Simulation summary

Q: What does OFR2 give for a vanadium dopant on a silicon site in tantalum disilicide in P3_212 (1 in every 18 substituted) (remark: doubtful: it includes the strain energy of another functional's geometry)?
A: The substitution energy is 1.25 eV.